First-principles data

β-Si3N4 (P63/m), Hf on Si's site next to Si on N's site, charge 0, spin 1/2, on the N site with 3 Si at a mean 1.74 Å, about C1 symmetry
functional: DD-PBE0 on HSE06 geometries
N↑ − N↓ summed over all Hf atoms: 0.20 electrons
N↑ − N↓ summed over all N atoms: 0.24 electrons
N↑ − N↓ summed over all Si atoms: 0.56 electrons

Bi3SbTe6 (R-3m), K at an interstitial site, ordered alloy
functional: DD-RSH-CAM + a hydrogenic model with r²SCAN's band mass
remark: a lower state may be missing; spin-orbit coupling matters here, and is left out; this method missed its lab check
(+1/0) level relative to the valence band maximum: 0.56 eV
(+1/0) level's depth below the conduction band minimum: 0.00 eV

the reaction Si2Cl6* → SiCl2SiCl3* + Cl* on Si-terminated Mo3Si(110) precovered with 7.4 Cl per nm², 1.35 nm² cell
functional: optB88-vdW//rev-vdW-DF2
remark: the same calculation in rev-vdW-DF2 missed its lab check on clean surfaces' barriers; the barrier may be too high, as the path starts above the reactants' lowest state; the layer rearranges into a higher form than its reference, and a lower one may exist; it binds differently on the clean surface; the clean surface's value is doubtful
transition-state destabilisation relative to the clean surface, both energies referenced to the gas (positive = less stable): 2.27 eV

hydroxylated monoclinic ZrO2(-111), with 4.5 bridging OH per nm², N atom (bonded to N) of intact adsorbed N2O, coverage 0.75 per nm²
functional: r²SCAN on r²SCAN+rVV10 geometries
remark: less sure, as electrons probably drifted into a level that the hole pulls down
q_Bader(N) with the core hole (hole charge included): -0.23 e
gain in QTAIM electron population of the adsorbate due to the core hole (exaggerates the charge transfer): 0.38

regular network Si-O bond near the interface of a-SiO2 with an a-HfO2 overlayer, 1.3 Å into the amorphous SiO2 from interface 1, total charge 0, reaction: among the atoms of Si-O + NH3, a step that breaks Hf-O, Hf-O, Si-O, Si-N and N-H and forms Si-N and O-H
functional: r²SCAN + harmonic transition-state theory
remark: one path at one site in one model; a more direct path may be much lower; may include a change elsewhere in the stack; only H's modes are counted; no tunnelling; not checked against measurements
factor by which the forward reaction is faster with hydrogen than with deuterium at 125 °C: 3.6
factor by which the forward reaction is faster with hydrogen than with deuterium at 400 °C: 2.3
H/D KIE for the reverse step at 125 °C: 2.9
H/D KIE for the reverse step at 400 °C: 2.1

an O dangling bond (backed by two Al) near the interface of amorphous Al2O3 on monolayer MoS2, 1.6 Å into the amorphous Al2O3 from interface 1, total charge 0, reaction: O-H + H′2 → O-H′ + HH′
functional: r²SCAN+rVV10
remark: one path at one site in one model; an end point may not be fully relaxed; the path dips below its start; not checked against measurements
energy difference between final and initial states, E_f − E_i: 0.00 eV

BiSbTe3 (P2/m), F-on-Te substitution, ordered alloy, 1e, first shell 2 Sb and 4 Bi at 3.23 Å on average, optimal growth conditions for the defect, Δμ_F = -3.45 eV, Δμ_Te = -0.22 eV (elemental reference)
functional: r²SCAN+rVV10 with HSE06 band edges
remark: an unsure finite-size correction; not checked against measurements
E_f(q = +1, E_F = E_VBM): 0.97 eV
E_f(q = -1, E_F = E_VBM): 1.86 eV
defect formation energy at mid-gap: 1.28 eV

IrO2 (P42/mnm), Ga on O's site, rich limits set by the pure elements or spontaneous vacancies, ignoring other compounds
functional: r2SCAN
remark: not checked against measurements
heat of solution of bulk gallium at the Ir-rich limit: 2.72 eV
heat of solution of bulk gallium at the O-rich limit: 4.15 eV